Calculated properties

DFT (PBEsol) predicts that interstitial oxygen at an asymmetric 22° grain boundary in hexagonal close-packed ruthenium, boundary planes (10 $\bar{9}$ $\bar{1}$ 7)/(5 $\bar{1}$1 6 7) (MLIP stability rank 1/136 (rank 1 most stable), solute coverage 0.84 atoms/nm²) (remark: not checked against measurements) has a segregation energy from its most stable site in bulk Ru (negative if bound) of -2.46 eV.